1. pyrite-type tin(IV) oxide: HSE06@PBE theoretical E_g 2.4 eV [measured: SnO2 (P42/mnm): band gap = 3.5 eV (n-type electrode)]